{"formula": "amorphous mixed oxide of indium, gallium and zinc in the atomic proportions 5:1:6", "case": "In atom (bonded to 5 O at 2.08 to 2.19 Å) (the higher in coupling of 2 such), defect-free, quenched sample 6", "xc": "r2SCAN meta-GGA", "remark": "such values missed their lab check, which had only other elements; a learned potential made the glass", "¹¹⁵In nuclear quadrupole coupling constant (C_Q) [MHz]": 176, "electric-field-gradient (EFG) asymmetry η": 0.57}
{"formula": "cristobalite-like germanium(IV) selenide", "sg": "#122", "case": "substitutional Ba impurity at the Ge site", "xc": "r2SCAN+rVV10", "remark": "this charge state isn't settled", "closest barium–selenium distance, charge state +2 [angstrom]": 3.20, "Ba dopant offset from the lattice site at q = +2 [angstrom]": 2.18, "closest barium–selenium distance, charge state +1 [angstrom]": 3.08, "Ba dopant offset from the lattice site at q = +1 [angstrom]": 2.76, "closest barium–selenium distance, charge state 0 [angstrom]": 3.00, "Ba dopant offset from the lattice site at q = 0 [angstrom]": 3.10}
{"formula": "alpha-quartz silicon(IV) oxide", "case": "substitutional Hf impurity at the Si site adjacent to a substitutional S impurity at the O site, charge -1, spin 1/2, about C1 symmetry, nucleus: O with 2 Si at 1.59 to 1.64 Å, 3.82 Å from the atom with the most spin", "xc": "HSE06 hybrid DFT", "remark": "this charge is never the stable one", "p-projected spin magnetization within the atom's PAW sphere [electrons]": 0.017}
{"formula": "intermetallic OsAl", "sg": "#221", "case": "Ca diffusing by the vacancy mechanism, on Al's site, paired with a vacancy of Al", "xc": "RPBE on r2SCAN geometries", "remark": "the same calculation in r2SCAN missed its lab check; an upper bound", "diffusion activation energy at constant vacancy concentration [eV]": 3.35}
{"formula": "mono-H-terminated Si(111), one H per top-layer Si", "case": "etch step (*Si)SiBr3 + Br(g) → *Si• + SiBr4(g) (Br• breaking the last Si-Si back bond; once the site has reacted with 2 HBr), 1.15 nm² cell", "xc": "transition-state theory on RPBE//r2SCAN+rVV10", "remark": "r2SCAN+rVV10 missed its lab check on barriers; semilocal DFT tends to lower or remove radicals' barriers; the path was followed in a higher electronic state", "common logarithm of the elementary-step rate constant in s⁻¹ at 25 °C, referenced to the adsorbed state": 1.7, "common logarithm of the elementary-step rate constant in s⁻¹ at 250 °C, referenced to the adsorbed state": 6.3}
{"formula": "shorted metal-ferroelectric-metal structure of Pca2_1 Hf0.5Zr0.5O2(001) with Ta-terminated TaN(111) as top and bottom electrodes", "case": "8 cation planes thick, ordered alloy, rock-salt TaN strained to fit the film, abrupt single-domain model, polarization counted from cubic fluorite, with 1/2 O added and 1/2 H added for each outermost cation at its top interface, polarized away from the top interface", "xc": "PBEsol on r2SCAN+rVV10 geometries", "remark": "the same calculation in HSE06 missed its lab check; an electrode reconstructed; a band edge may be pinned at the Fermi level", "electron Schottky barrier height with polarization pointing away from the interface [eV]": 0.20, "EC − EF at the interface that the polarisation points towards [eV]": 1.53, "hole Schottky barrier height with polarization pointing away from the interface [eV]": 3.87, "hole barrier Φh at the interface with positive bound polarization charge [eV]": 2.54}
{"formula": "Nb atom migration along the coincidence-matched Rh(111)/TiN(111) heterointerface with Ti-terminated TiN", "case": "matched at 16:13 surface cells, rotated by 13.9°, TiN strained by -0.4% and -0.4%", "xc": "GGA-PBEsol", "remark": "the same calculation in r2SCAN missed its lab check; an idealized interface; metastable, as the host can rebuild around the defect", "solute segregation energy from the preferred site in bulk rhodium (negative for binding) [eV]": 0.11}
{"formula": "gaseous PH2(OiPr)", "case": "name: isopropoxyphosphine", "xc": "binary-encounter-Bethe (BEB) theory on Hartree-Fock orbitals with an ωB97M-V threshold", "remark": "this method missed its lab check", "peak electron-impact total ionization cross section (TICS) [Å²]": 13.1}
{"formula": "hexagonal La2O3, clean (0001) surface", "case": "ordered monolayer of C6H6O (R-OH → RO* + H*, R = phenyl, H* on a surface anion)", "xc": "rev-vdW-DF2", "remark": "not checked against measurements; a small difference, which magnifies errors; at one density or more, includes a rearrangement of the surface", "energy change per molecule added on taking the packing density from 2.99 to 3.74 per nm² (negative if energy is released) [eV]": -2.2, "energy change per molecule added on taking the packing density from 3.74 to 4.99 per nm² (negative if energy is released) [eV]": -1.2}
{"formula": "reaction MoO(PhEt)* → Mo(PhEt)* + O* on Mo(321) precovered with 13.2 O per nm²", "case": "1.67 nm² cell, PhEt: ethylbenzene", "xc": "RPBE//rev-vdW-DF2", "remark": "the layer has a lower arrangement that the search missed; the barrier may be too high, as the path starts above the reactants' lowest state; the clean surface was searched harder than the layer; it binds differently on the clean surface", "ΔETS relative to the clean surface (gas-phase reference for both) [eV]": 1.99}
{"formula": "zincblende zinc monoselenide", "sg": "#216", "case": "vacancy on the Zn sublattice, net spin 0 μB at charge 0 and 1 μB at charge -1, in a metastable form at charge -1", "xc": "HISS", "remark": "such values missed their lab check", "relaxation energy in charge state -1, from the equilibrium geometry of charge state 0 [eV]": 2.11}
{"formula": "an O vacancy near the interface of HfO2 on Ga-terminated GaAs(001)", "case": "5.7 Å into the amorphous HfO2 from interface 2, the lower cation-terminated (001) face of GaAs against HfO2, at a site bonded to 3 Hf", "xc": "HSE06 hybrid DFT", "remark": "one site in one model; shallow levels aren't counted; includes a wider rearrangement of the stack; the defect moves or rebonds away from this site; a lower structure may be missing", "charge state with the lowest formation energy at every Fermi level in the GaAs gap [e]": 2}
{"formula": "clean (1-102)-oriented α-Al2O3 surface", "case": "C atom (bonded to H and 2 C; one of 5 alike) of intact adsorbed aniline, coverage 0.82 per nm²", "xc": "PBEsol ΔSCF on r2SCAN+rVV10 geometries", "remark": "not checked against measurements", "carbon 1s core-level binding-energy shift relative to C bonded to H and 2 C in gaseous aniline, a mean over 5 such atoms [eV]": 0.29}
{"formula": "amorphous mixed oxide of indium, gallium and zinc in the atomic proportions 3:1:1", "case": "O atom (bonded to 1 In, 1 Ga and 1 Zn; 3.38 Å from the defect) at an O vacancy holding one H (charge -1; as H on metal; the missing O was bonded to 2 In and 1 Ga; nearest metals In at 2.0 Å, Ga at 2.2 Å, In at 2.3 Å, In at 3.4 Å and Ga at 3.6 Å)", "xc": "LAK on r2SCAN geometries", "remark": "such values missed their lab check; a learned potential made the glass; metals trap two of the electrons, and in HSE06 such forms are almost never as stable as charge +1", "NQCC C_Q for ¹⁷O [MHz]": 4.91}
{"formula": "amorphous In-Zn oxide (In:Zn = 1:3)", "case": "Zn atom (with a share of the trapped electrons; neighbours O at 1.94 and 2.10 Å; H at 1.89 Å; nearest metal Zn at 2.47 Å; 1.53 Å from the defect) at an O vacancy holding one H (charge -1; as H on metal; the missing O was bonded to 1 In and 3 Zn; nearest metals Zn at 1.5 Å, Zn at 1.9 Å, In at 2.2 Å, Zn at 2.7 Å and Zn at 2.9 Å)", "xc": "r2SCAN meta-GGA", "remark": "not checked against measurements; a learned potential made the glass; it may ionize in a larger cell; metals trap two of the electrons, and in HSE06 such forms are almost never as stable as charge +1; without the cell's charged background, about 0.2 eV higher per unit of positive charge; with the core hole its sign may differ", "initial-state ΔBE(Zn 1s) vs. the Zn mean in the defect-free film [eV]": 1.16, "initial-state chemical shift of the Zn 1s XPS binding energy from the same atom's defect-free value [eV]": 0.78}
{"formula": "β-ZrF4(100) plus one ZrF4 formula unit", "case": "reaction Zr* + 4 F* + en(g) → ZrF4(en)(g) (en = ethylenediamine) at the added Zr atom (originally bonded to 6 F), 1.54 nm² cell", "xc": "r2SCAN+rVV10", "remark": "not checked against measurements", "overall reaction energy per atom removed [eV]": 0.13}